[transition-state theory with Eckart tunneling on r2SCAN-D4//ωB97X-D3(BJ)] gas-phase protolysis MoO2(acac)2 + (CH3)3CNH2 → MoO2((CH3)3CNH)(acac) + Hacac, Hacac: acetylacetone (enol), acac: acetylacetonate (remark: the same calculation in ωB97M-V missed its lab check on rates): log10 of the high-pressure-limit rate constant (cm³ molecule⁻¹ s⁻¹) at 100 °C = -18.7, log10 of the high-pressure-limit rate constant (cm³ molecule⁻¹ s⁻¹) at 200 °C = -18.2, log10 of the high-pressure-limit rate constant (cm³ molecule⁻¹ s⁻¹) at 300 °C = -17.9, log10 of the high-pressure-limit rate constant (cm³ molecule⁻¹ s⁻¹) at 400 °C = -17.6
[transition-state theory with Eckart tunneling on r2SCAN-D4//ωB97X-D3(BJ)] gas-phase protolysis MoHCp2(OH) + H2O → MoCp2(OH)2 + H2 (remark: the same calculation in ωB97M-V missed its lab check on rates): log10 of the high-pressure-limit rate constant (cm³ molecule⁻¹ s⁻¹) at 100 °C = -36.1, log10 of the high-pressure-limit rate constant (cm³ molecule⁻¹ s⁻¹) at 200 °C = -31.3, log10 of the high-pressure-limit rate constant (cm³ molecule⁻¹ s⁻¹) at 300 °C = -28.1, log10 of the high-pressure-limit rate constant (cm³ molecule⁻¹ s⁻¹) at 400 °C = -25.8
[transition-state theory with Eckart tunneling on r2SCAN-D4//ωB97X-D3(BJ)] gas-phase ligand exchange between Pt(CH₃)F₅ and Al(CH₃)₃ to form Pt(CH₃)₂F₄ and Al(CH₃)₂F (remark: not checked against measurements; in ωB97M-V at 300 °C it's limited by collisions, so only an upper bound; a species has a lower, rearranged form; a lower saddle may exist; needs a change of spin, so may be far slower; overstated, as the saddle lies below the reactants; the pair may be trapped as a complex; a path in another spin may be far faster; strong spin-orbit coupling is left out; a species is a high-lying triplet, not what would really form): log10 of the high-pressure-limit rate constant (cm³ molecule⁻¹ s⁻¹) for the triplet pathway at 100 °C = -9.5, log10 of the high-pressure-limit rate constant (cm³ molecule⁻¹ s⁻¹) for the triplet pathway at 200 °C = -9.5, log10 of the high-pressure-limit rate constant (cm³ molecule⁻¹ s⁻¹) for the triplet pathway at 300 °C = -9.4, log10 of the high-pressure-limit rate constant (cm³ molecule⁻¹ s⁻¹) for the triplet pathway at 400 °C = -9.4
[transition-state theory with Eckart tunneling on PBE0-D3(BJ)//ωB97X-D3(BJ)] protonolysis reaction InHF₂(g) + H₂(g) → InH₂F(g) + HF(g) (remark: the same calculation in ωB97M-V missed its lab check on rates): log10 of the high-pressure-limit rate constant (cm³ molecule⁻¹ s⁻¹) at 100 °C = -21.2, log10 of the high-pressure-limit rate constant (cm³ molecule⁻¹ s⁻¹) at 200 °C = -19.2, log10 of the high-pressure-limit rate constant (cm³ molecule⁻¹ s⁻¹) at 300 °C = -17.9, log10 of the high-pressure-limit rate constant (cm³ molecule⁻¹ s⁻¹) at 400 °C = -16.9
[transition-state theory with Eckart tunneling on PW6B95-D3(BJ)//ωB97X-D3(BJ)] gas-phase reaction MoCl5 + SiH3OH → Mo(OSiH3)Cl4 + HCl, second reactant: a molecular model of a lone silanol, in its smallest model; surface modeled: silica (remark: not checked against measurements): log10 of the high-pressure-limit rate constant (cm³ molecule⁻¹ s⁻¹) at 100 °C = -16.5, log10 of the high-pressure-limit rate constant (cm³ molecule⁻¹ s⁻¹) at 200 °C = -16.2, log10 of the high-pressure-limit rate constant (cm³ molecule⁻¹ s⁻¹) at 300 °C = -16.0, log10 of the high-pressure-limit rate constant (cm³ molecule⁻¹ s⁻¹) at 400 °C = -15.8
[transition-state theory with Eckart tunneling on PW6B95-D3(BJ)//ωB97X-D3(BJ)] protonolysis reaction TiCl₃F(g) + HCl(g) → TiCl₄(g) + HF(g) (remark: the same calculation in ωB97M-V missed its lab check on rates): log10 of the high-pressure-limit rate constant (cm³ molecule⁻¹ s⁻¹) at 100 °C = -21.4, log10 of the high-pressure-limit rate constant (cm³ molecule⁻¹ s⁻¹) at 200 °C = -19.7, log10 of the high-pressure-limit rate constant (cm³ molecule⁻¹ s⁻¹) at 300 °C = -18.5, log10 of the high-pressure-limit rate constant (cm³ molecule⁻¹ s⁻¹) at 400 °C = -17.7
[transition-state theory with Eckart tunneling on PBE0-D3(BJ)//ωB97X-D3(BJ)] protonolysis reaction HfFI₃(g) + HI(g) → HfI₄(g) + HF(g) (remark: the same calculation in ωB97M-V missed its lab check on rates): log10 of the high-pressure-limit rate constant (cm³ molecule⁻¹ s⁻¹) at 100 °C = -18.8, log10 of the high-pressure-limit rate constant (cm³ molecule⁻¹ s⁻¹) at 200 °C = -17.8, log10 of the high-pressure-limit rate constant (cm³ molecule⁻¹ s⁻¹) at 300 °C = -17.1, log10 of the high-pressure-limit rate constant (cm³ molecule⁻¹ s⁻¹) at 400 °C = -16.5
[transition-state theory with Eckart tunneling on PW6B95-D3(BJ)//ωB97X-D3(BJ)] gas-phase ligand exchange MoH2(EtCp)2 + AlH3 → MoH3(EtCp) + AlH2(EtCp) (remark: not checked against measurements; in ωB97M-V at 300 °C it's limited by the products' separation, so only an upper bound; needs a change of spin, so may be far slower): log10 of the high-pressure-limit rate constant (cm³ molecule⁻¹ s⁻¹) for the triplet pathway at 100 °C = -38.8, log10 of the high-pressure-limit rate constant (cm³ molecule⁻¹ s⁻¹) for the triplet pathway at 200 °C = -31.5, log10 of the high-pressure-limit rate constant (cm³ molecule⁻¹ s⁻¹) for the triplet pathway at 300 °C = -26.7, log10 of the high-pressure-limit rate constant (cm³ molecule⁻¹ s⁻¹) for the triplet pathway at 400 °C = -23.4
[transition-state theory with Eckart tunneling on PW6B95-D3(BJ)//ωB97X-D3(BJ)] gas-phase ligand exchange between BCl₂CH₂CH₃ and Zn(C₂H₅)₂ to form BCl(CH₂CH₃)₂ and Zn(C₂H₅)Cl (remark: not checked against measurements): log10 of the high-pressure-limit rate constant (cm³ molecule⁻¹ s⁻¹) at 100 °C = -17.2, log10 of the high-pressure-limit rate constant (cm³ molecule⁻¹ s⁻¹) at 200 °C = -16.9, log10 of the high-pressure-limit rate constant (cm³ molecule⁻¹ s⁻¹) at 300 °C = -16.7, log10 of the high-pressure-limit rate constant (cm³ molecule⁻¹ s⁻¹) at 400 °C = -16.5
[transition-state theory with Eckart tunneling on ωB97M-V//ωB97X-D3(BJ)] gas-phase ligand exchange between HfHI₃ and SiH₄ to form HfH₂I₂ and SiH₃I (remark: not checked against measurements): log10 of the high-pressure-limit rate constant (cm³ molecule⁻¹ s⁻¹) at 100 °C = -26.9, log10 of the high-pressure-limit rate constant (cm³ molecule⁻¹ s⁻¹) at 200 °C = -24.1, log10 of the high-pressure-limit rate constant (cm³ molecule⁻¹ s⁻¹) at 300 °C = -22.3, log10 of the high-pressure-limit rate constant (cm³ molecule⁻¹ s⁻¹) at 400 °C = -21.0
[transition-state theory with Eckart tunneling on ωB97M-V//ωB97X-D3(BJ)] gas-phase abstraction Cu(P(CH3)3)(acac) + Cl → Cu(CH3C(O)CHC(CH2)O)(P(CH3)3) + HCl, acac: acetylacetonate (remark: not checked against measurements; overstated, as the saddle lies below the reactants; the pair may be trapped as a complex): log10 of the high-pressure-limit rate constant (cm³ molecule⁻¹ s⁻¹) at 100 °C = -10.1, log10 of the high-pressure-limit rate constant (cm³ molecule⁻¹ s⁻¹) at 200 °C = -10.4, log10 of the high-pressure-limit rate constant (cm³ molecule⁻¹ s⁻¹) at 300 °C = -10.6, log10 of the high-pressure-limit rate constant (cm³ molecule⁻¹ s⁻¹) at 400 °C = -10.8
[transition-state theory with Eckart tunneling on CCSD(T)//ωB97X-D3(BJ)] protonolysis reaction MoCl₃F(g) + HF(g) → MoCl₂F₂(g) + HCl(g) (remark: the same calculation in ωB97M-V missed its lab check on rates; its basis overbinds saddles with such heavy atoms, so the barrier is probably too low): log10 of the high-pressure-limit rate constant (cm³ molecule⁻¹ s⁻¹) at 100 °C = -19.4, log10 of the high-pressure-limit rate constant (cm³ molecule⁻¹ s⁻¹) at 200 °C = -18.0, log10 of the high-pressure-limit rate constant (cm³ molecule⁻¹ s⁻¹) at 300 °C = -17.1, log10 of the high-pressure-limit rate constant (cm³ molecule⁻¹ s⁻¹) at 400 °C = -16.4
[transition-state theory with Eckart tunneling on PW6B95-D3(BJ)//ωB97X-D3(BJ)] protonolysis reaction GeH₄(g) + CH₃SH(g) → GeH₃SCH₃(g) + H₂(g) (remark: the same calculation in ωB97M-V missed its lab check on rates): log10 of the high-pressure-limit rate constant (cm³ molecule⁻¹ s⁻¹) at 100 °C = -40.8, log10 of the high-pressure-limit rate constant (cm³ molecule⁻¹ s⁻¹) at 200 °C = -35.2, log10 of the high-pressure-limit rate constant (cm³ molecule⁻¹ s⁻¹) at 300 °C = -31.3, log10 of the high-pressure-limit rate constant (cm³ molecule⁻¹ s⁻¹) at 400 °C = -28.5
[transition-state theory with Eckart tunneling on CCSD(T)//ωB97X-D3(BJ)] the gas-phase protolysis WO2(CH3O)Cl + CH3OH → WO2(CH3O)2 + HCl (remark: the same calculation in ωB97M-V missed its lab check on rates; its basis overbinds saddles with such heavy atoms, so the barrier is probably too low): log10 of the high-pressure-limit rate constant (cm³ molecule⁻¹ s⁻¹) at 100 °C = -17.6, log10 of the high-pressure-limit rate constant (cm³ molecule⁻¹ s⁻¹) at 200 °C = -17.1, log10 of the high-pressure-limit rate constant (cm³ molecule⁻¹ s⁻¹) at 300 °C = -16.6, log10 of the high-pressure-limit rate constant (cm³ molecule⁻¹ s⁻¹) at 400 °C = -16.3
[transition-state theory with Eckart tunneling on r2SCAN-D4//ωB97X-D3(BJ)] gas-phase silylation Sc(acac)3 + SiH4 → Sc(SiH3)(acac)2 + Hacac, Hacac: acetylacetone (enol), acac: acetylacetonate (remark: not checked against measurements): log10 of the high-pressure-limit rate constant (cm³ molecule⁻¹ s⁻¹) at 100 °C = -42.8, log10 of the high-pressure-limit rate constant (cm³ molecule⁻¹ s⁻¹) at 200 °C = -36.6, log10 of the high-pressure-limit rate constant (cm³ molecule⁻¹ s⁻¹) at 300 °C = -32.6, log10 of the high-pressure-limit rate constant (cm³ molecule⁻¹ s⁻¹) at 400 °C = -29.7
[transition-state theory with Eckart tunneling on r2SCAN-D4//ωB97X-D3(BJ)] the gas-phase protolysis Ru(CH3)Cp(CO)2 + CH3OH → Ru(CH3O)Cp(CO)2 + CH4 (remark: the same calculation in ωB97M-V missed its lab check on rates): log10 of the high-pressure-limit rate constant (cm³ molecule⁻¹ s⁻¹) at 100 °C = -34.6, log10 of the high-pressure-limit rate constant (cm³ molecule⁻¹ s⁻¹) at 200 °C = -30.5, log10 of the high-pressure-limit rate constant (cm³ molecule⁻¹ s⁻¹) at 300 °C = -27.8, log10 of the high-pressure-limit rate constant (cm³ molecule⁻¹ s⁻¹) at 400 °C = -25.8